With HSE06@PBE, we obtain for a two-dimensional crystal of BiSb₃Se₃Te₃ in Cm (1 layer) a calculated band gap of 1.03 eV.
Calculations on SnGeSi₄ in Cm with DFT-PBEsol yield a formation energy per atom of 0.06 eV atom⁻¹.